DFT results

HSE06 predicts that a dangling-bond center on nitrogen bonded to two silicon atoms in the interfacial region of SiO2 on Si3N4 (at a depth of 4.4 Å in amorphous Si3N4 from interface 1) (remark: one site in one model; shallow levels aren't counted) has an equilibrium charge state for EF = E_VBM of a-Si3N4 of 1 e and a stable defect charge for the Fermi level at the bottom of the conduction band of amorphous Si3N4 of -1 e.